magnesium orthostannate (Mg2SnO4) (space group Pbam); HSE06@PBE; calculated smallest direct gap 4.374 eV
strontium hafnium tin oxide Sr2HfSnO6 (space group P4/mmm); PBE0@PBE; calculated smallest direct gap 5.544 eV